{"compound": "Sc4PdZnGa2", "space_group": "R-3m", "method": "r²SCAN", "D(EF) [per eV per atom]": 0.45}
{"compound": "RbCr2HfO8", "space_group": "No. 12", "method": "r2SCAN+U", "D(EF) [per eV per atom]": 0.24}